First-principles data

r²SCAN+rVV10 with independent particles and HSE06's gap predicts that BrClNbO in C2 has an electronic permittivity by independent particles of 5.43, a limiting solar efficiency of a film 500 nm thick of 12.7 % and an absorption coefficient at 589 nm of 1.20 per μm.
r²SCAN with independent particles and optB86b-vdW's gap predicts that cubic germanium telluride has an electronic permittivity by independent particles of 77.08 and a spread of the onset of absorption between polarisations of 0.00 eV. As measured, GeTe (R3m) has an electronic permittivity of 35 (2e+20 carriers per cm³, p-type).
r²SCAN with independent particles and r²SCAN's gap gives CaNb2WSe6 in P-62m (gap: own, wavelength: 589, thickness: 500) an electronic permittivity by independent particles of 11.46.
r²SCAN with independent particles and G0W0's gap gives sodium niobium telluride (NaNbTe2) in R3m (gap: G0W0, wavelength: 1064, thickness: 500) an electronic permittivity by independent particles of 13.44.
r²SCAN+rVV10 with independent particles and r²SCAN+rVV10's gap gives ordered Cs1.5Na0.5O in R-3m an electronic permittivity by independent particles of 4.31 and a spread of the onset of absorption between polarisations of 0.07 eV.
r²SCAN with independent particles and r²SCAN's gap gives rubidium tin arsenide (RbSnAs) in P63mc (gap: own, wavelength: 589, thickness: 500) an electronic permittivity by independent particles of 9.62.
r²SCAN with independent particles and HSE06's gap gives silver indium hafnium bromide (AgInHfBr6) in R3 (gap: HSE06, wavelength: 589, thickness: 500) an electronic permittivity by independent particles of 4.68.
r²SCAN+D4 with independent particles and r²SCAN+D4's gap predicts that cadmium zirconium nitride (CdZrN2) in P3m1 has an electronic permittivity by independent particles of 8.48 and a spread of the onset of absorption between polarisations of 0.59 eV.